Cd2Mg6S7Se [Cm, No. 8] by PET-OMAD-S (machine-learned potential) => K0 55 GPa
Al3P2As [P3m1, No. 156] by GFN1-xTB (tight binding) => K0 69 GPa